Computed values

When SrSeO4 (I41/a) (-2.25% biaxial strain in the (001) plane) is calculated with r2SCAN meta-GGA (remark: without LO-TO splitting), the top optical phonon is 893 cm-1.